Computed values

Calculations on the (11-20) face of Mn6Ni5CuAl4 in R3m with r2SCAN yield a surface formation energy of 1.73 J m-2.
With r2SCAN, we obtain for CaSn4Te5 in C2/m a calculated Eg of 0.73 eV.